Within PET-MAD-S 1.6 (machine-learned potential), YZrCu2Sn2 (space group No. 187) is found to have a bulk modulus B0 of 86 GPa.
ordered Cs0.5Rb0.5LiS (space group No. 99) was studied in HSE06, where its calculated lowest direct band-gap energy E_dir equals 3.731 eV, its direction-averaged hole mass mh (harmonic mean) equals 1.089 m_e, its shear modulus (VRH average) equals 13.77 GPa, its E_Hill equals 33.83 GPa, its elastic constant C11 equals 47.64 GPa and its elastic constant C12 equals 12.05 GPa.